First-principles data

[PBEsol] Ru (space group P63/mmc), Sn impurity on the (0001) surface, Sn replacing one edge Ru atom every 8.1 Å along the close-packed, square-faceted A step, on unreconstructed vicinal (01-19) with alternating A and B steps an average of 10.5 Å apart (remark: converged only to about 0.04 eV): WF shift vs. the pristine surface = 0.00 eV
[r2SCAN] underdense amorphous InGaZnO4 of density 5.53 g/cm³, H atom (neighbours In at 1.82 Å (which has 4 O), In at 1.95 Å (5 O); nearest O at 2.85 and 2.93 Å) at an O vacancy holding one H (charge +1; as H on metal; the missing O was bonded to 2 In and 1 Ga; nearest metals In at 2.1 Å, In at 2.2 Å, Ga at 2.9 Å, Zn at 3.8 Å and Zn at 4.1 Å) (remark: such values missed their lab check, which had only other elements; a learned potential made the glass): C_Q(²H) = 0.066 MHz, EFG asymmetry parameter η = 0.17
[rev-vdW-DF2//r2SCAN+rVV10] amorphous HfO2 film surface with an areal OH density of 6.7/nm², reaction [C2H5O]* + Hf(OtBu)4 → OtBu* + [C2H5O]Hf(OtBu)3 (Hf(OtBu)4 = tetrakis(tert-butoxo)hafnium) at a full inhibitor layer of ethanol (bound by EtOH + OH* → C2H5O* + H2O; 5.9 per nm²), 1.19 nm² supercell (remark: not checked against measurements; from a constrained structure, not a true saddle; one patch of a glass that a learned potential made; the constraint may raise the top): apparent activation energy relative to the separated reactants = 2.18 eV
[r2SCAN + T-matrix and Boltzmann transport] diamond cubic Si, substitutional Y, defect charge -1, Y in a relaxed off-site position, scattering by free carriers excluded, 1e20 defects per cm³ (remark: this method missed its lab check on dopants that give free carriers; rough, as an atom is too loosely held to be harmonic): average rate of phonon scattering by defects at 1 THz = 470 ns⁻¹, average rate of phonon scattering by defects at 1.5 THz = 7.8 ns⁻¹, average rate of phonon scattering by defects at 2 THz = 17 ns⁻¹, average rate of phonon scattering by defects at 3 THz = 240 ns⁻¹, average rate of phonon scattering by defects at 4 THz = 230 ns⁻¹, average rate of phonon scattering by defects at 6 THz = 180 ns⁻¹
[r2SCAN] a-In–Ga–Zn–O with cation ratio In:Ga:Zn = 1:4:1, Ga atom (bonded to 4 O; 3.66 Å from the defect) at interstitial H (charge -1; as H on metal; nearest metals Ga at 1.6 Å, Ga at 2.5 Å, In at 2.7 Å, Ga at 2.9 Å and Ga at 3.4 Å) (remark: not checked against measurements; a learned potential made the glass; usually not the lowest form at this charge; without the cell's charged background, about 0.2 eV higher per unit of positive charge; with the core hole its sign may differ): initial-state Ga 1s core-level shift (CLS) from the mean Ga binding energy in the defect-free film = 0.09 eV, Ga 1s binding energy shift without final-state effects, relative to the same atom in the absence of the defect = 0.10 eV
[transition-state theory on rev-vdW-DF2//r2SCAN+rVV10] amorphous SiO2 with 4.1 OH per nm², HfCl4 adsorbed on a full inhibitor layer of trimethoxy(phenyl)silane (bound by SiPh(OMe)3 + H* → SiC8H11O2* + CH4O; 2.1 per nm²), less one molecule per cell,, 1.45 nm² cell (remark: not checked against measurements; one patch of a glass that a learned potential made; the reference layer relaxed to a lower form; the slab has a lower form; with estimated vibrations): Arrhenius desorption activation energy of the intact molecule at 250 °C = 1.14 eV, log10(k_des/s⁻¹) for molecular desorption at 150 °C = 4.0, log10(k_des/s⁻¹) for molecular desorption at 250 °C = 6.6, log10(k_des/s⁻¹) for molecular desorption at 350 °C = 8.4
[RPBE//rev-vdW-DF2] CN/W(110), surface cell area 1.14 nm² (remark: a forced packing, past saturation): mean energy of formation per adspecies at a surface density of 7.9 nm⁻², relative to CH4(g), NH3(g) and H2(g) = 1.77 eV
[LAK ΔSCF on r2SCAN geometries] amorphous In-Ga-Zn oxide (In:Ga:Zn = 1:3:6), O atom (neighbours Ga at 1.85 Å (which has 4 O), Zn at 2.00 Å (4 O), Zn at 2.03 Å (3 O), In at 2.32 Å (5 O); 2.37 Å from the defect) at an O vacancy holding one H (charge -1; as H on metal; the missing O was bonded to 2 Ga and 2 Zn; nearest metals Ga at 1.8 Å, Ga at 2.2 Å, Zn at 2.4 Å, Zn at 2.6 Å and Zn at 2.9 Å) (remark: not checked against measurements; a learned potential made the glass; metals trap two of the electrons, and in HSE06 such forms are almost never as stable as charge +1; without the cell's charged background, about 0.2 eV higher per unit of positive charge): ΔEB(O 1s) with respect to the pristine-film O average = -0.07 eV
[TASK on r2SCAN geometries] SiGe:P (F-43m, N_P = 2.2×10²⁰ cm⁻³, 0.926% of Ge sites), ordered-alloy model without spin-orbit coupling, periodic arrangement of neutral dopant atoms, undoped bulk r2SCAN cell dimensions (remark: the same calculation in HSE06 missed its lab check): Fermi level position above the VBM = 1.187 eV, electron optical effective mass = 0.314 m₀, ωp (unscreened) = 0.977 eV
[r2SCAN] alpha-Al2O3, Al-site Ga adjacent to O-site C, charge -2, C1 symmetry, local vibrational mode: the 2nd highest of 2 (remark: its lab check passed, but had no case like this; the structure may be metastable in r2SCAN; may lie within the host's longitudinal optical band): harmonic isotope shift ν(¹³C) − ν(¹²C) for substitution of the defect C atom = -23.7 cm-1
[RPBE ΔSCF on r2SCAN+rVV10 geometries] bare Mo(110), surface Mo atom (bonded to H and 10 Mo, and to Si of the adsorbate; 0.1 Å above the adsorbate-free surface's top heavy atom; one of 5 alike) beside reacted trisilylamine (split into H7NSi3 (on Mo) and 2 × H (on Mo)), coverage 0.89 per nm² (remark: its lab check passed, but had no case like this; other products may be lower): binding energy Eb of the molybdenum 3d5/2 level with respect to the Fermi energy after calibration to one experimental line = 227.70 eV, ΔBE(Mo 3d5/2) vs. the substrate peak = -0.19 eV